GGA-PBEsol gives Y2FeRuC2 (P42/mcm) a net magnetic moment μ of 0.00 μ_B/atom. r²SCAN gives hexagonal Zn$_{5}$Ta$_{3}$Ba (P$\bar{6}$m2) (remark: the magnetic order is undecided) a net magnetic moment μ of 0.00 μ_B/atom. r²SCAN predicts that orthorhombic HfInAg$_{3}$O$_{5}$ (Cmc2$_{1}$) has a net magnetic moment μ of 0.00 μ_B/atom. r²SCAN predicts that cubic Pd$_{2}$Y$_{2}$O$_{7}$ (Fd$\bar{3}$m) has a net magnetic moment μ of 0.00 μ_B/atom. r²SCAN predicts that rhombohedral Ga$_{4}$Co$_{2}$Fe (R$\bar{3}$m) (remark: the magnetic order is undecided) has a net magnetic moment μ of 0.00 μ_B/atom. r²SCAN gives Mg2PtAu (Fm-3m) a net magnetic moment μ of 0.00 μ_B/atom. r²SCAN+rVV10 gives orthorhombic TiAg$_{4}$Te$_{4}$ (Ama2) a net magnetic moment μ of 0.00 μ_B/atom. r²SCAN predicts that hexagonal WTiZn$_{2}$N$_{4}$ (P6$_{3}$/mmc) has a net magnetic moment μ of 0.00 μ_B/atom. r²SCAN gives tetragonal MgLi$_{6}$Se$_{4}$ (P$\bar{4}$2m) a net magnetic moment μ of 0.00 μ_B/atom. r²SCAN+rVV10 predicts that monoclinic Rh$_{2}$Mn$_{2}$S$_{5}$ (C2/m) (remark: the magnetic order is undecided) has a net magnetic moment μ of 0.00 μ_B/atom. r²SCAN gives Hf3TiN5 (P21/m) a net magnetic moment μ of 0.00 μ_B/atom. r²SCAN predicts that Cu2RuO5 (P2/m) (remark: the magnetic order is undecided) has a net magnetic moment μ of 0.06 μ_B/atom.